Simulation summary

At the r²SCAN level, interstitial O in amorphous In-Ga-Zn oxide (In:Ga:Zn = 2:1:1) (at a site where it rests at charge 0 as a peroxide ion, with O bonded to In at 2.19 Å, In at 2.19 Å, and O bonded to Zn at 1.94 Å, Zn at 2.04 Å, Fermi level at the conduction band minimum, against ½O2) (remark: a learned potential made the glass; not checked against measurements, and a related check on crystals missed; one site in one model) shows a formation energy at charge 0 of 0.73 eV and a formation energy at charge -2 of -0.85 eV.